Calculations on the neutral Te vacancy in a sheet of molybdenum ditelluride (36-site supercell) with GGA-PBEsol yield a VBM depth below vacuum of 4.94 eV.
With GGA-PBE, we obtain for ordered Al0.75In0.25P (P-43m, cubic) a volume of 22.1 Å^3/atom.
With PBEsol+D3, we obtain for In on the Ga site (next to 2 As and 2 Sb) in Ga3AsSb2 (Cm, monoclinic) (on 1 of 15 sublattice sites) (remark: doubtful: it includes the strain energy of another functional's geometry) an energy of substitution of 0.13 eV.
With GGA-PBE, we obtain for the neutral Ni vacancy (9-fold site) in Ni2Al5 (P63/mmc, hexagonal) (28-site supercell) a DOS near EF (about ±0.4 eV) of 0.384 states/eV per atom.
With PBE+D3(BJ), we obtain for a sheet of WSSe (P-3m1, trigonal) (N = 3 layers) an electron effective mass of 0.56 m0.
With GGA-PBE, we obtain for the (11-20) facet of GaAlNAs (R3m, rhombohedral) (5.3 Å slab) a VBM depth below vacuum of 4.80 eV.
With PET-OMat-S (machine-learned potential), we obtain for ordered Hf0.5Zr0.5N (Pmmn, orthorhombic) (remark: without LO-TO splitting) a highest optical phonon frequency at Γ of 626 1/cm.
With GGA-PBE, we obtain for Ga7P4Sb3 (R3) an elastic modulus C44 of 35.71 GPa, a maximum zone-centre phonon frequency ω_max of the modelled cell of 342.0 1/cm, a νH of 0.229, a Vickers hardness HV from an empirical formula of 6.026 GPa, a speed of sound (longitudinal, polycrystalline) of 4.883 km/s and a polycrystalline shear wave velocity of 2.894 km/s.
Calculations on RuNiAl2 (P4/mmm, tetragonal) with GGA-PBEsol yield a DOS near EF (about ±0.2 eV) of 0.347 states/eV per atom and an average electron speed at the Fermi level of 5.340 10⁵ m/s.
With PBE0, we obtain for Sn2PtS3Se3 (Cm, monoclinic) a theoretical width of the largest electronic gap close to EF of 2.487 eV and a theoretical gap between the highest occupied and lowest unoccupied levels of 2.487 eV.
Calculations on NaLiCl2 (P4/mmm) with SCAN (remark: doubtful) yield a maximum zone-centre phonon frequency ω_max of the modelled cell of 215.8 1/cm.
With DFT-LDA, we obtain for AlSe (C2/m) a theoretical electronic band gap of 1.10 eV.
Calculations on Sb3GaSe3STe2 (Cm, monoclinic) with r2SCAN+D3(BJ) yield a ΔHf of -0.27 eV/atom.
With rev-vdW-DF2, we obtain for the (100) facet of ordered PtGe0.5Si0.5 (Pmma, orthorhombic) (4.9 Å slab) (remark: doubtful: it includes the strain energy of another functional's geometry) a surface energy σ of 0.89 J/m^2.
With GGA-PBEsol, we obtain for the neutral Se vacancy (next to 1 Cd and 3 Hg) in CdHgZn2Se4 (P3m1, trigonal) (32-site supercell) an average outward breathing displacement of the defect's nearest neighbours of -0.266 Å and a maximum displacement of a host atom from its unrelaxed position of 0.762 Å.
With r²SCAN, we obtain for a sheet of Sn2ZrPtS4Se4 a VBM depth below vacuum of 6.28 eV.